First-principles data

formula; symmetry; system; functional; strain-induced change in total energy [meV per atom]; mean in-plane stress (negative in compression) [GPa]
Al2 La6 N1 O1; Fm-3m, no. 225; (110) biaxial strain, ε∥ = -3%, ε⊥ = 0; DFT (PBEsol); 26.31; -5.855